DFT results

Within PBEsol, fully quasi-harmonic, CsTlO2 (R-3m, rhombohedral) is found to have a mean linear thermal expansion coefficient at room temperature (full QHA, PBEsol) of 20.7 10⁻⁶/K.